DFT results

## shorted metal-ferroelectric-metal structure of Pca2_1 Hf0.5Zr0.5O2(001) with Pd(111) as top and bottom electrodes, tFE = 8 cation layers, ordered alloy, Pd (FCC) strained to match the FE, single domain, abrupt metal/FE interfaces, P = 0 for cubic fluorite
HSE06 band edges on the r²SCAN+rVV10 line-up results
remark: this method missed its lab check; the electrode is strained by up to 5.4%
Schottky barrier for electrons ΦBn (P away from the contact): 2.89 eV
n-type Schottky barrier with polarisation pointing towards the interface: 3.22 eV
φBp at the interface where P points from the electrode into the film: 2.87 eV
hole Schottky barrier height with polarization pointing toward the interface: 2.55 eV

## diamond cubic Si (Fd-3m), In on Si's site next to interstitial Si, charge 0, spin 1/2, about Cs symmetry
PBEsol on HSE06 geometries results
remark: probably depends on the cell's size
spin population summed over all In atoms: 0.03 electrons
spin population summed over all Si atoms: 0.97 electrons

## near-interface V_S, amorphous HfO2 on 1L WS2, 1.5 Å inside the 1L-WS2 from interface 1, site with 3 bonds to W
HSE06+D3(BJ) results
remark: one site in one model; this method missed its lab check
defect effective U parameter centered on charge state -1: 0.63 eV

## the gas-phase reaction GeH3(SiH3) → GeH2 + SiH4
transition-state theory on CCSD(T)//PBE0-D3(BJ) results
remark: not checked against measurements; the saddle lies below the separated products
log10 of the high-pressure-limit rate constant in s⁻¹ at 200 °C: -3.4
log10 of the high-pressure-limit rate constant in s⁻¹ at 300 °C: -0.4
log10 of the high-pressure-limit rate constant in s⁻¹ at 400 °C: 1.7

## aqueous half-reaction [RuF(OH)(H2O)4]²⁺ + e⁻ ⇌ [RuF(OH)(H2O)4]⁺
ωB97M-V/C-PCM//B3LYP-D4 with no outer waters and a literature proton hydration energy results
remark: the same calculation in ωB97M-V/SMD missed its lab check
E°_red (vs. SHE): 2.33 V

## yttrium replacing zirconium paired with a vacancy of oxygen at the 180-degree domain wall on (100) in polar orthorhombic (Pca21) ZrO2, tetragonal mode unflipped at the wall, zero polar-layer shift, total defect charge +1, sites (0, 0, 0) and (0.25, -0.25, 0.25) of the nonpolar prototype cell, 3-fold O site, areal pair density 1/(51 Å²)
PBEsol on r²SCAN+rVV10 geometries results
remark: not checked against measurements; the defect changes its form as the wall passes; uncorrected for its images' field, which can attract the wall
absolute energy difference between the two domains: 0.092 eV

## gas-phase reaction SiMe(NMe2)3 + H2O → Si(NMe2)3(OH) + CH4
CCSD(T)//PBE0-D3(BJ) results
enthalpy change of the reaction at 298 K: -116.7 kJ mol⁻¹

## H_i in a-In-Ga-Zn-O (In:Ga:Zn = 4:1:1), realization no. 1 of the 174-atom cell, electron chemical potential at the CBM, atomic reference ½H2
HISS results
remark: a learned potential made the glass; not checked against measurements; includes a lasting rearrangement of the glass
energy of formation at the most favourable site as a hydroxyl group with two neighbouring trapped electrons (charge -1): 0.16 eV

## Ru (0001), bare, reaction Hf(MeCp)2Me(OMe) → Hf(MeCp)2(OMe)* + Me* (Hf(MeCp)2Me(OMe) = methoxo(methyl)bis(methylcyclopentadienyl)hafnium) at a full inhibitor layer of butylphosphonic acid (bound by BuPO3H2 → PC4H10O3* + ½ H2; 5.7 per nm²), less one molecule per cell,, at a gas pressure of 10 Pa, in a 1.57 nm² simulation cell
transition-state theory on rev-vdW-DF2//r²SCAN+rVV10 results
remark: not checked against measurements; a surface atom is drawn up, over an unknown barrier; from a constrained structure, not a true saddle; its electronic state is in doubt; the final products' energy is unknown; the reference layer relaxed to a lower form; with estimated vibrations
lg(r_net / s⁻¹) per site, competing pathways excluded, T = 150 °C: -90.2
lg(r_net / s⁻¹) per site, competing pathways excluded, T = 250 °C: -73.8
lg(r_net / s⁻¹) per site, competing pathways excluded, T = 350 °C: -62.7

## bare Cu(111), reaction [C5H7O2]* + Zr(NMe2)4 → NMe2* + [C5H7O2]Zr(NMe2)3* (Zr(NMe2)4 = tetrakis(dimethylamido)zirconium) at a full inhibitor layer of acetylacetone (enol) (bound by Hacac → C5H7O2* + ½ H2; 2.7 per nm²), 1.48 nm² cell
r²SCAN+rVV10 results
remark: not checked against measurements; a product has no bond to the surface, and might desorb
adsorbed-product state energy with respect to the isolated reactants: -1.70 eV

## PH3 precursor or reactant on an unpassivated α-Al2O3(0001) surface, non-dissociative adsorption, θ = 0.73 nm⁻²
r²SCAN+rVV10 results
shortest bond from adsorbate P to surface Al: 2.47 Å
largest Δr(P–H) upon adsorption: -0.012 Å

## Si(OEt)4 adsorbed on fluorinated monoclinic HfO2(-111), with 18.3 F per nm², non-dissociative adsorption, θ = 0.76 nm⁻²
rev-vdW-DF2//r²SCAN+rVV10 results
remark: not checked against measurements; the surface is metastable, as it has a lower form; a bond of the surface opens
adsorbate binding energy Eb (more negative = stronger binding): -1.93 eV